HSE06 predicts that C12H16N2O5S (P-1) has a calculated E$_g$^dir of 4.56 eV and a calculated band gap with SOC of 4.56 eV.
r2SCAN predicts that Ti$_8$ON$_7$ (Fm$\bar{3}$m) has a shear elastic modulus of 186 GPa, an elastic modulus of 458 GPa, a lateral contraction ratio ν of 0.23, a D$_{calc}$ of 5.41 g/cc, a bulk modulus (K) of 284 GPa and an A$_U$ of 0.10.